4H-SiC in P63mc, No. 186, pair made of an interstitial H atom and vanadium replacing Si, on the quasi-cubic site of Si, net spin 1 μB at charge +1 and 2 μB at charge 0
functional: r²SCAN
remark: such barriers missed their lab check, and real ones can be far lower
Marcus activation energy for electron capture by the defect in charge state +1: 0.69 eV
classical hole-capture energy barrier from the crossing of the configuration-coordinate curves, initial charge 0: 0.36 eV
Marcus-theory energy barrier to hole capture, initial charge 0: 0.21 eV

reaction cyclo[C(CH2)CHCHCHCH]* → cyclo[C(CH2)CCHCHCH]* + H* on Al-terminated D023-ZrAl3(110)
functional: optB88-vdW//rev-vdW-DF2
remark: the same calculation in rev-vdW-DF2 missed its lab check
Ea from the adsorbed reactant: 1.35 eV
transition-state energy relative to the gas-phase reactant: -0.61 eV

reaction Ir(EtCp)* + H* → Ir* + EtCpH* on Ir(100), EtCpH: 1-ethylcyclopentadiene
functional: RPBE//rev-vdW-DF2
remark: only an estimate, as no saddle converged
energy barrier measured from the isolated adsorbed reactants: 3.22 eV

a-ZrO2 on a-SiO2, O atom (bonded to 2 Si at 1.62 to 1.63 Å and 1 Zr at 2.73 Å; 3.8 Å from the defect's centre; 0.7 Å into the amorphous SiO2 from the interface) at interstitial H (charge -1; 0.4 Å into the amorphous SiO2 from the interface) in a stack
functional: HSE06 ΔSCF
remark: atoms' shifts narrowly missed their lab check; one small model of the interface; includes a wider rearrangement of the stack; includes this model's interface dipole
ΔBE(O 1s) vs. the interior mean of defect-free amorphous ZrO2: 1.58 eV

clean monoclinic HfO2(001) surface, surface Hf atom (bonded to 5 O, and to C of the adsorbate; 0.8 Å below the adsorbate-free surface's top heavy atom) beside intact adsorbed AlMe3, coverage 0.95 per nm²
functional: r2SCAN ΔSCF on r2SCAN+rVV10 geometries
remark: its lab check passed, but had no case like this; the surface is metastable, as it has a lower form; its calibration, in a metal, may not carry over; at best metastable, as a reacted form is lower; less sure for a transition metal in a compound
BE(Hf 4f7/2) relative to E_vac of the surface prior to adsorption (single-line experimental calibration): 22.22 eV

rhombohedral perovskite LaAlO3, Y replacing Al
functional: DD-RSH-CAM
photoluminescence linewidth at 300 K for recombination of a conduction-band electron with the defect in charge state +1: 0.79 eV

TiO2(001) (anatase, hydroxylated, terminal OH at 4.7 nm⁻²), surface Ti atom (bonded to 5 O and H; 1.7 Å below the adsorbate-free surface's top heavy atom) beside intact adsorbed SiH2Cl2, coverage 0.78 per nm²
functional: HSE06 ΔSCF on r2SCAN+rVV10 geometries
remark: its lab check passed, but had no case like this; the real surface's full reconstruction is left out; partly dissociated, with a bond stretched by over 18%; its calibration, in a metal, may not carry over; less sure for a transition metal in a compound
BE(Ti 2p3/2) relative to E_vac of the surface prior to adsorption (single-line experimental calibration): 463.87 eV

one HF molecule on free-standing graphene with a four-atom hole (one C and its three neighbours), in its physisorption well
functional: RPBE-D3(0) on r2SCAN+rVV10 geometries
net spin magnetic moment μs: 0.01 Bohr magnetons

initially bare α-Al2O3(0001), after replacing 10.2 O per nm² by S, 1.37 nm² cell
functional: r2SCAN+rVV10
remark: a rebuilt layer, which a real surface needn't reach
E_VBM − E_vac for the upper half of the slab: -6.92 eV
conduction band edge of the slab's upper half on the absolute (vacuum) scale: -3.22 eV

Si2 Ta1 in P6222, No. 180, C40 structure, in tension along [2-1-10], other stresses relaxed
functional: r²SCAN
remark: this method missed its lab check
ideal tensile strength (ITS, first local maximum in true stress): 29.7 GPa
σ_ideal/E: 0.083

reaction Al(EtCp)* → Al* + (EtCp)* on Al-terminated Ni2Al3(10-11)
functional: rev-vdW-DF2
remark: this method puts whole depositions too far uphill
reaction energy relative to isolated adsorbed species, without coadsorbate interactions: -0.77 eV

HCOOH* → HCOO* + H* on acac-precovered Mo(110) (2.3 acac/nm²), 1.75 nm² cell, acac: acetylacetonate
functional: rev-vdW-DF2
remark: not checked against measurements; the layer has a lower arrangement that the search missed
reaction energy relative to isolated adsorbed species, without coadsorbate interactions: -1.13 eV